{"compound": "rhombohedral Ra4SrHf5O15(01-15) surface", "space_group": "R-3m", "method": "r2SCAN", "surface energy γ [J/m2]": 1.18}
{"compound": "triclinic BaNpO4(OH)·H2O", "space_group": "P-1", "method": "r2SCAN", "high-frequency dielectric constant ε_∞ (r2SCAN)": 3.34}
{"compound": "tetragonal Er5GaS4", "space_group": "I4/m", "method": "r2SCAN+rVV10", "atomic volume [Å³/atom]": 20.9}
{"compound": "Ruddlesden–Popper Sr3Ti2O7(0 0 1) surface", "method": "r2SCAN+rVV10", "semilocal IP [eV]": 4.04, "electron affinity (semilocal DFT) [eV]": 1.68}